HgMgS4Zn2 (#156), (11-20) slab, film thickness 7.8 Å by PBEsol => ⟨d_NN⟩ 2.330 Å, film thickness (nucleus to nucleus) 6.740 Å, smallest interatomic separation 2.235 Å